## 4H-SiC, Mg dopant on a Si site, 4H polytype, quasi-cubic (k) Si site, charge -2, no free-carrier scattering, 1e20 defects/cm³
HSE06 (partly with r2SCAN force constants) + T-matrix and Boltzmann transport results
remark: the same calculation in r2SCAN missed its lab check on dopants that give free carriers; the defect's scattering is probably a little low
mean phonon-defect scattering rate (2 THz): 0.082 ns⁻¹
mean phonon-defect scattering rate (3 THz): 0.41 ns⁻¹
mean phonon-defect scattering rate (4 THz): 1.4 ns⁻¹
mean phonon-defect scattering rate (6 THz): 14 ns⁻¹
mean phonon-defect scattering rate (8 THz): 120 ns⁻¹
mean phonon-defect scattering rate (12 THz): 60 ns⁻¹

## V_O in a-In-Ga-Zn-O (In:Ga:Zn = 1:2:1), 171-atom sample no. 5
HSE06 (relaxed in HSE06) + transition-state theory with r2SCAN prefactors results
remark: a learned potential made the glass; not checked against measurements; corrected for the glass's own relaxation
activation energy of the defect's diffusivity (charge +2, 100 to 400 °C): 1.56 eV
log10 of the diffusivity's Arrhenius prefactor in cm²/s (charge +2, 100 to 400 °C): -1.1

## gaseous ZnMe(NEtMe), name: (ethylmethylamido)(methyl)zinc
binary-encounter-Bethe (BEB) theory on Hartree-Fock orbitals with an ωB97M-V threshold results
remark: not checked against measurements
total electron-impact ionization cross section at 8 eV: 0.113 Å²
total electron-impact ionization cross section at 10 eV: 0.555 Å²
total electron-impact ionization cross section at 12 eV: 1.10 Å²
total electron-impact ionization cross section at 15 eV: 2.48 Å²
total electron-impact ionization cross section at 20 eV: 5.88 Å²
total electron-impact ionization cross section at 30 eV: 10.9 Å²

## gas-phase reaction GeCl3(OSiH3) → GeCl3 + OSiH3
PBE0-D3(BJ) results
remark: not checked against measurements
bond dissociation enthalpy at 298 K: 400.4 kJ/mol
reaction entropy at 298 K and 1 bar: 159 J/(mol K)

## one Ni-for-Si substitution 4.5 Å deep in CoSi2(111) with Si termination
RPBE on rescaled rev-vdW-DF2 geometries results
remark: the same calculation in rev-vdW-DF2 missed its lab check on pure metals; the thin clean slab is slightly more stable with its upper planes slid
substitution energy (Ni taken from ferromagnetic solid Ni, Si returned to solid Si): 0.62 eV
segregation energy (from the like site 6.1 Å deep, negative if this site is favored): -0.01 eV

## gas-phase reaction Y(EtCp)3 + NH3 → Y(EtCp)2(NH2) + EtCpH
transition-state theory on ωB97M(2)//PBE0-D3(BJ) results
remark: not checked against measurements; the saddle lies below the separated products; the barrier from the reactants' complex may be much higher
log10 of the rate per molecule in s⁻¹ under 100 Pa of the co-reactant (200 °C): -5.5
log10 of the rate per molecule in s⁻¹ under 100 Pa of the co-reactant (300 °C): -4.2
log10 of the rate per molecule in s⁻¹ under 100 Pa of the co-reactant (400 °C): -3.2

## gadolinium-doped ZrO2 in the polar Pca2_1 phase, Gd on 6.25% of cation sites with compensating V_O on 1.56% of O sites, clamped to the polar phase's (001) plane at 0% biaxial strain, in its own lowest orientation, one quasi-random Zr30Gd2O63 cell
r2SCAN+rVV10 results
mean Bader charge of Gd: 2.21 e
mean Bader charge of Zr: 2.69 e
mean Bader charge of O: -1.35 e

## reactant complex of the gas-phase reaction HfCpCl3 + SiH(NH2)3 → HfHCl3 + Si(NH2)3(cyclo[CHCHCHCHCH]), singlet; second reactant: a molecular model of a hydride on nitride; surface modeled: silicon nitride
r2SCAN-D4//ωB97X-D3(BJ) results
remark: not checked against measurements
enthalpy at 298 K relative to the separated reactants: -60.3 kJ/mol